{"compound": "ordered Ge₀.₈₇₅Si₀.₁₂₅", "space_group": "P3m1", "method": "DFT (PBEsol)", "remark": "doubtful: it includes the strain energy of another functional's geometry", "energy of formation [eV/atom]": 0.0}
{"compound": "C1 Ge8 Si7", "space_group": "Cm", "system": "at a pressure of 4 GPa", "method": "GFN1-xTB (tight binding)", "density of states within about 0.4 eV of the Fermi level [states/eV per atom]": 0.094}